First-principles data

r2SCAN+rVV10 with HSE06 band edges predicts that AlInP2(100) [zincblende (110)] grown on Si(100) has a valence offset (film less substrate) of -0.44 eV and a conduction offset (film less substrate) of 0.63 eV.

r2SCAN+rVV10 with HSE06 band edges predicts that Fm-3m CsF(100) on F-43m InAs(100) has a valence offset (film less substrate) of -4.20 eV and a conduction offset (film less substrate) of 2.86 eV.

r2SCAN+rVV10 with HSE06 band edges gives CuBSe2(101) grown on ScAlN2(100) [wurtzite (11-20)] a valence offset (film less substrate) of 0.63 eV and a conduction offset (film less substrate) of -1.23 eV.

r2SCAN+rVV10 with HSE06 band edges gives ZnGa2O4(110) grown on AlInAs2(112) [zincblende (110)] a valence offset (film less substrate) of -3.06 eV and a conduction offset (film less substrate) of -0.04 eV.

r2SCAN+rVV10 with HSE06 band edges predicts that F-43m GaP(110) on Pnma YScO3(100) has a valence offset (film less substrate) of 2.67 eV and a conduction offset (film less substrate) of -1.42 eV.

r2SCAN+rVV10 with HSE06 band edges predicts that Cu2SiSe3(010) grown on SrMg2Sb2(0001) has a valence offset (film less substrate) of -0.05 eV and a conduction offset (film less substrate) of 0.07 eV.

r2SCAN+rVV10 with HSE06 band edges predicts that P21/m TiS3(001) on Fm-3m KI(100) has a valence offset (film less substrate) of 0.26 eV and a conduction offset (film less substrate) of -3.37 eV.

r2SCAN+rVV10 with HSE06 band edges predicts that MgCO3(10-14) grown on ZnV2O6(10-1) has a valence offset (film less substrate) of -0.21 eV and a conduction offset (film less substrate) of 3.35 eV.